DFT results

[r2SCAN + spin-orbit coupling] CaPa2Se6 (space group C2/m): spin-orbit-induced spin splitting in the valence band = 0.00 meV, valence-band spin-splitting strength αv = 0.00 eV Å, conduction-band spin splitting = 0.00 meV, spin-splitting coefficient αCB = 0.00 eV Å
[r2SCAN + spin-orbit coupling] C18H13NO (space group C2/c, #15): spin-orbit-induced spin splitting in the valence band = 0.00 meV, valence-band spin-splitting strength αv = 0.00 eV Å, conduction-band spin splitting = 0.00 meV, spin-splitting coefficient αCB = 0.00 eV Å
[r2SCAN + spin-orbit coupling] C6H20N2S6 (space group P2/c, #13): spin-orbit-induced spin splitting in the valence band = 0.00 meV, valence-band spin-splitting strength αv = 0.00 eV Å, conduction-band spin splitting = 0.00 meV, spin-splitting coefficient αCB = 0.00 eV Å
[r2SCAN + spin-orbit coupling] K3Se2S (space group P-62m): spin-orbit-induced spin splitting in the valence band = 0.00 meV, conduction-band spin splitting = 0.00 meV
[r2SCAN + spin-orbit coupling] Rb5VO4F2 (space group Amm2): spin-orbit-induced spin splitting in the valence band = 1 meV, conduction-band spin splitting = 0.00 meV
[r2SCAN + spin-orbit coupling] KCuHfSe2S (space group Cmcm, #63): spin-orbit-induced spin splitting in the valence band = 0.00 meV, valence-band spin-splitting strength αv = 0.00 eV Å, conduction-band spin splitting = 0.00 meV, spin-splitting coefficient αCB = 0.00 eV Å
[r2SCAN + spin-orbit coupling] Hg2BrCl (space group I4mm, #107): spin-orbit-induced spin splitting in the valence band = 20 meV, conduction-band spin splitting = 0.00 meV
[r2SCAN + spin-orbit coupling] Li3BiZn2O6 (space group C2/m, #12): spin-orbit-induced spin splitting in the valence band = 0.00 meV, valence-band spin-splitting strength αv = 0.00 eV Å, conduction-band spin splitting = 0.00 meV, spin-splitting coefficient αCB = 0.00 eV Å
[r2SCAN + spin-orbit coupling] CdInICl2 (space group P21/m, #11): spin-orbit-induced spin splitting in the valence band = 0.00 meV, valence-band spin-splitting strength αv = 0.00 eV Å, conduction-band spin splitting = 0.00 meV, spin-splitting coefficient αCB = 0.00 eV Å
[r2SCAN + spin-orbit coupling] Lu2O3 (space group Ia-3): spin-orbit-induced spin splitting in the valence band = 0.00 meV, valence-band spin-splitting strength αv = 0.00 eV Å, conduction-band spin splitting = 0.00 meV, spin-splitting coefficient αCB = 0.00 eV Å
[r2SCAN + spin-orbit coupling] Sc2AlF9 (space group P-3m1, #164): spin-orbit-induced spin splitting in the valence band = 0.00 meV, valence-band spin-splitting strength αv = 0.00 eV Å, conduction-band spin splitting = 0.00 meV, spin-splitting coefficient αCB = 0.00 eV Å
[r2SCAN + spin-orbit coupling] TlCd2InF8 (space group P2/m, #10): spin-orbit-induced spin splitting in the valence band = 0.00 meV, valence-band spin-splitting strength αv = 0.00 eV Å, conduction-band spin splitting = 0.00 meV, spin-splitting coefficient αCB = 0.00 eV Å
[r2SCAN + spin-orbit coupling] YZnPO (space group R-3m): spin-orbit-induced spin splitting in the valence band = 0.00 meV, valence-band spin-splitting strength αv = 0.00 eV Å, conduction-band spin splitting = 0.00 meV, spin-splitting coefficient αCB = 0.00 eV Å
[r2SCAN + spin-orbit coupling] RbKPdH2 (space group I4mm, #107): spin-orbit-induced spin splitting in the valence band = 0.00 meV, conduction-band spin splitting = 6 meV
[r2SCAN + spin-orbit coupling] BaSiTeO6 (space group P312, #149): spin-orbit-induced spin splitting in the valence band = 9 meV, conduction-band spin splitting = 0.00 meV
[r2SCAN + spin-orbit coupling] MgBe2TeO6 (space group C2/c, #15): spin-orbit-induced spin splitting in the valence band = 0.00 meV, valence-band spin-splitting strength αv = 0.00 eV Å, conduction-band spin splitting = 0.00 meV, spin-splitting coefficient αCB = 0.00 eV Å
[r2SCAN + spin-orbit coupling] Ba3SrZn2W2O12 (space group R3m): spin-orbit-induced spin splitting in the valence band = 0.00 meV, conduction-band spin splitting = 0.00 meV
[r2SCAN + spin-orbit coupling] CaSbF5 (space group Pbcm, #57): spin-orbit-induced spin splitting in the valence band = 0.00 meV, valence-band spin-splitting strength αv = 0.00 eV Å, conduction-band spin splitting = 0.00 meV, spin-splitting coefficient αCB = 0.00 eV Å
[r2SCAN + spin-orbit coupling] NaPHSe3 (space group C2/m, #12): spin-orbit-induced spin splitting in the valence band = 0.00 meV, valence-band spin-splitting strength αv = 0.00 eV Å, conduction-band spin splitting = 0.00 meV, spin-splitting coefficient αCB = 0.00 eV Å
[r2SCAN + spin-orbit coupling] K2Cd2Si2O7 (space group P-31m, #162): spin-orbit-induced spin splitting in the valence band = 0.00 meV, valence-band spin-splitting strength αv = 0.00 eV Å, conduction-band spin splitting = 0.00 meV, spin-splitting coefficient αCB = 0.00 eV Å
[r2SCAN + spin-orbit coupling] YZn3As3 (space group Ama2, #40): spin-orbit-induced spin splitting in the valence band = 6 meV, valence-band spin-splitting strength αv = 0.18 eV Å, conduction-band spin splitting = 0.00 meV
[r2SCAN + spin-orbit coupling] Tl2S5 (space group P212121): spin-orbit-induced spin splitting in the valence band = 40 meV, conduction-band spin splitting = 52 meV
[r2SCAN + spin-orbit coupling] NaPaP2 (space group R-3m, #166): spin-orbit-induced spin splitting in the valence band = 0.00 meV, valence-band spin-splitting strength αv = 0.00 eV Å, conduction-band spin splitting = 0.00 meV, spin-splitting coefficient αCB = 0.00 eV Å
[r2SCAN + spin-orbit coupling] Rb2HgGeO4 (space group I-4, #82): spin-orbit-induced spin splitting in the valence band = 40 meV, conduction-band spin splitting = 0.00 meV